SevenNet-l3i5 (machine-learned potential) gives tetragonal lithium zirconium sulfide Li₄ZrS₄ in I-42m, tetragonal a lowest q = 0 optical phonon frequency ν_opt (minus sign if imaginary) of 115.0 cm-1.
DFT (PBEsol) predicts that orthorhombic HfSnGe₂O₈ in Cmmm, orthorhombic has a lowest q = 0 optical phonon frequency ν_opt (minus sign if imaginary) of 83.26 cm-1, a mean clamped-ion dielectric constant of 4.699 and a directionally averaged long-wavelength refractive index of 2.168.
DFT (PBEsol) predicts that tetragonal magnesium cadmium zinc oxide MgCdZn₂O₄ in P-42m, tetragonal has a lowest q = 0 optical phonon frequency ν_opt (minus sign if imaginary) of 100.6 cm-1.
HSE12 predicts that trigonal MgScHf intermetallic in P3m1, trigonal has a lowest q = 0 optical phonon frequency ν_opt (minus sign if imaginary) of 98.52 cm-1.